Calculated properties

Compound	Symmetry	Case	Method	Result
Ga2NP	P3m1	+1.5% biaxial strain in the (0001) plane	PET-OMAD-S (machine-learned potential)	strain-induced change in total energy 4.176 meV/atom; ⟨σ∥⟩ (tension positive) 2.904 GPa
TaVO₄	Pnc2	-	DFT (r2SCAN)	total magnetic moment per atom 0.3 μ_B/atom
SnInLa₄Si₄	P4/m	-	PET-OMAD-S (machine-learned potential)	volume 24 Å^3/atom
TiSiO4	Cmmm	-	DFT (r2SCAN)	formation enthalpy -3.0 eV atom⁻¹
Sc₂Sb₂Te₃	R3̄m	at the lattice parameters of Sc₂Bi₂Te₃	PBE+D3(BJ)	mean NN distance 2.944 Å; ⟨dNN⟩ (Sb site, 12-fold coordination) 3.575 Å
ZrLi₂N₂	P3̄m1	-	MACE-MPA-0 (machine-learned potential)	elastic stiffness c44 99.59 GPa; Poisson's ratio (Hill) 0.198; polycrystalline longitudinal elastic wave velocity vl 8.262 km s⁻¹; aggregate shear-wave velocity VS 5.068 km s⁻¹; Debye temperature (elastic) 763.4 K
NbLi₆AsO₈	P2	uniaxial [010] strain of +2%	PET-MAD-S 1.6+D3(BJ) (machine-learned potential)	strain-induced change in total energy 1.687 meV/atom; σ (uniaxial, tension positive) 2.999 GPa
Co₆HfGe₄Si₂	P6̄m2	-	DFT-PBEsol	volume 12 Å^3/atom
Zn₃Ni₄La₂Ge₃	P6/mmm	(0001) in-plane biaxial strain of -1.2%	SevenNet-0 (machine-learned potential)	strain-induced change in total energy 2.340 meV/atom; ⟨σ∥⟩ (tension positive) -1.875 GPa
FeCo2Ni3	C2/m	-	PET-OMat-S (machine-learned potential)	bulk modulus K 191 GPa
Ga₂CS	R3m	ε = +2% along [0001], all other strain components zero	DFT-PBEsol	σ (uniaxial, tension positive) 2.591 GPa
ordered W₀.₂₅Mo₀.₇₅	C2/m	(010) in-plane biaxial strain of -1.5%	DFT-PBEsol	average DOS within approximately ±0.2 eV of the Fermi level 0.571 states/eV per atom; strain-induced change in total energy 11.60 meV/atom; ⟨σ∥⟩ (tension positive) -7.791 GPa